Computed values

RhPdCu6 (P4/mmm, No. 123)
functional: GGA-PBEsol
lowest Γ-point phonon frequency excluding acoustic modes (imaginary reported as negative): 111.6 1/cm
phonon contribution to the basal-plane electrical resistivity at 300 K: 7.580 uOhm cm
phonon resistivity ρph parallel to c at T = 300 K: 6.875 uOhm cm
λe-ph: 0.198
electron MFP at 300 K: 14.15 nm

BaSrZnB2O6 (Cm, No. 8)
functional: mTASK
orientationally averaged effective hole mass (harmonic average): 1.286 m0

ordered In1.25Al0.75NSb (R3m, No. 160)
functional: PET-OMat-S (machine-learned potential)
remark: without LO-TO splitting
top zone-centre optical mode: 717 1/cm

NbTiMo4 (P3m1)
functional: GGA-PBEsol
c44: 105.5 GPa
Drude plasma energy ħω_p averaged over directions: 6.364 eV
intraband plasma frequency ωp (E ∥ ab): 6.531 eV
c-axis unscreened plasma energy: 6.015 eV
ρ0λ averaged over transport directions: 8.348 10⁻¹⁶ Ω m²
(ρλ)_ab: 7.890 10⁻¹⁶ Ω m²

A15 Nb3Pt
functional: HSE
average DOS within approximately ±0.4 eV of the Fermi level: 0.791 states/eV per atom

Zr2N2Se (C2/m, No. 12)
functional: PET-OMat-S (machine-learned potential)
maximum zone-centre vibrational frequency of the computational cell: 639.2 1/cm

Rb3K3Te2F2 (Fmmm)
functional: r²SCAN
E_f: -1.92 eV atom⁻¹

ordered CaSe0.8Te0.2 (I4/m, No. 87)
functional: r²SCAN+rVV10
volume: 27.0 A^3/atom